First-principles data

BaCr$_6$S$_8$ (R-3); r2SCAN; EFG V$_{zz}$ (Ba) -8.44 ×10²¹ V/m²; asymmetry parameter of the electric field gradient at Ba 0.23; magnitude of e²qQ/h at the Ba site 48.1 MHz; highest-frequency Ba NQR line 24.3 MHz; EFG V$_{zz}$ (Cr) -1.89 ×10²¹ V/m²; asymmetry parameter of the electric field gradient at Cr 0.77
K$_2$(NO$_2$)(NO$_3$) (P1); r2SCAN shifted to the HSE06 gap; long-wavelength refractive index 1.51; high-frequency dielectric constant ε$_∞$ 2.29; refractive index n (λ = 589 nm) 1.53; double refraction at long wavelengths 0.294; Δn at 589 nm 0.315; Abbe number (ν$_d$) 39
BaMgPdSn$_2$ (I-4m2); r2SCAN; volume 26.6 Å³/atom
In5Ga5Bi (P-6m2); r2SCAN; spectral reflectance R(λ) at 450 nm 82 %; spectral reflectance R(λ) at 550 nm 81 %; spectral reflectance R(λ) at 633 nm 82 %; spectral reflectance R(λ) at 650 nm 82 %
Mg$_6$Ir$_5$Zn (Cmmm); r2SCAN; calculated band gap with SOC 0.00 eV
K$_5$AtCl$_4$ (R-3m); r2SCAN+rVV10; convex hull distance ΔE$_{hull}$ 16 meV atom⁻¹; mass density 2.74 g cm⁻³; heat of formation with spin-orbit effects included -2.089 eV/atom
La$_2$Ag (I4/mcm); r2SCAN; Ag–Ag nearest-neighbor distance 3.04 Å; d$_{NN}$(La–Ag) 3.31 Å
Hf4Mn2In5 (P2/m); r2SCAN; EFG V$_{zz}$ (Mn) -5.69 ×10²¹ V/m²; asymmetry parameter of the electric field gradient at Mn 0.30; magnitude of e²qQ/h at the Mn site 45.4 MHz; highest-frequency Mn NQR line 13.4 MHz
PuI$_2$Br (Immm); HSE06; calculated bandgap 2.38 eV
1T'-molybdenum(IV) telluride; r2SCAN+rVV10; ρλ along the worst axis 160 ×10⁻¹⁶ Ω m²
La$_6$ZnAl$_3$ (P2$_1$/m); r2SCAN; number of electrons in occupied 3p states per Al atom 1.9; occupied Al 3p band center relative to the Fermi level -1.47 eV
Zr$_4$CoNi$_3$ (Pmm2); r2SCAN; magnetic moment per atom 0.00 μ_B/atom
Hf3Zr3PtBi2 (P-62m); r2SCAN; bare conduction-electron plasma energy E$_p$ 3.26 eV; minimum unscreened plasma energy over polarizations 1.55 eV; lowest bulk plasmon energy 16.98 eV; opaque-surface solar absorptance α$_{sol}$ 45 %; T$_{lum}$ (film thickness 10 nm) 23 %; hyperbolic bandwidth 0.06 eV
BaUCl$_6$ (R-3); r2SCAN+U; volume 34.0 Å³/atom
TiGeO$_4$ (P2$_1$/c); r2SCAN; elastic constant C$_{44}$ 164 GPa; elastic constant C$_{55}$ 120 GPa; elastic constant C$_{66}$ 211 GPa; elastic constant C$_{15}$ 54.3 GPa; elastic constant C$_{25}$ -3.4 GPa; elastic constant C$_{35}$ 37.7 GPa
CaPt$_2$GaAl (I-4m2); r2SCAN; calculated bandgap 0.00 eV